| Compound | Space group | Case | Method | Remark | Result |
|---|---|---|---|---|---|
| hydroxylated rutile SnO2(110) with 4.7 terminal OH and 4.7 μ-OH per nm² | - | reaction O-In(acac)2* + H2O → O-In(OH)(acac)* + Hacac (co-reactant's ligand exchange; following O-H* + In(acac)3 → O-In(acac)2* + Hacac; the grafted In is bonded to one O and one OH of the surface), 1.29 nm² surface cell | RPBE//r2SCAN+rVV10 | not checked against measurements; sensitive to the slab's thickness | adsorption energy before reaction (negative if bound) -0.27 eV; overall reaction energy at the best site found, separated reactants to separated products -0.30 eV |
| a-InGaZnO4 obtained at a quenching rate of 3 K ps⁻¹ | - | Zn atom (bonded to 4 O; 3.89 Å from the defect) at an O vacancy holding one H (charge +1; as H on metal; the missing O was bonded to 2 In and 2 Zn; nearest metals Zn at 1.9 Å, In at 2.0 Å, Zn at 2.3 Å, In at 2.4 Å and Ga at 3.4 Å) | HSE06 on r2SCAN geometries | such values missed their lab check; a learned potential made the glass | ⁶⁷Zn C_Q -25.0 MHz |
| rhombohedral Bi2Te3 | R-3m, no. 166 | O-on-Te substitution (O_Te), site 6c, coordination Bi ×3, Te ×2, d_avg = 3.36 Å, growth conditions minimizing the defect's E_form, μ_O − μ_O(element) = -1.87 eV, μ_Te − μ_Te(element) = 0 eV | r2SCAN+rVV10 with HSE06 band edges | not checked against measurements | defect formation energy at the valence band maximum (q = +2) 1.72 eV; defect formation energy at the valence band maximum (q = 0) 1.33 eV; defect formation enthalpy with the Fermi energy at midgap 1.33 eV |
| an adatom of Cs on free-standing monolayer 2H-MoS2 | - | - | hybrid DFT (HSE06) | such sites, shapes and spins missed their lab check | net magnetic moment from spin at q = +1 0.0 μB; Cs–S bond length to the nearest neighbor (q = +1) 3.61 Å; h_Cs above the outer atomic plane (q = +1) 3.11 Å; q_Bader(Cs), charge state +1 0.94 e |
| alpha-quartz SiO2 | P3221 | Zr on Si's site next to Zr on Si's site, charge +1, spin 1/2, about C1 symmetry | DD-PBE0 on HSE06 geometries | - | summed spin population Σρ(O) 1.02 electrons; summed spin population Σρ(Si) 0.00 electrons; summed spin population Σρ(Zr) -0.02 electrons |
| freestanding (110)-oriented rutile GeO2 (P42/mnm) film 6 cation layers thick | - | 2×1 lateral cell (36 Å²), no adsorbates, 1 substitutional Si at Ge sites, dopants in the film centre | r2SCAN+rVV10 | not checked against measurements | mean doping-induced bond-vector change in cation layer 1 from the surface, averaged over both faces 0.01 Å; mean doping-induced bond-vector change in cation layer 2 from the surface, averaged over both faces 0.01 Å; mean doping-induced bond-vector change in cation layer 3 from the surface, averaged over both faces 0.03 Å |
| O vacancy decorated with 2 F near the interface of amorphous HfO2 on amorphous SiO2 (model no. 2) | - | in the amorphous HfO2, 0.3 Å away from interface 1 | hybrid DFT (HSE06) | one site in one model; not checked against measurements | binding energy relative to 2 separated F interstitials 5.5 Å deep in amorphous SiO2 (positive for binding), with the Fermi level at the a-HfO2 CBM 1.13 eV |
| otherwise H-passivated Si(001)-(2×1) surface | - | band of the Si-Cl stretch of Cl bonded to Si (mixed with the antisymmetric Si-C stretch of C bonded to four Si; 2 modes per cell) at the reacting site after the step SiH2Cl2(g) → SiH2Cl* + Cl* (at the two atoms of one dimer (bare Si and bare C)), cell area 2.4 nm² | r2SCAN+rVV10 | the product may have lower forms; less sure, as it couples to atoms that were held | fraction of the band's vibrational character from the assigned motion 69 % |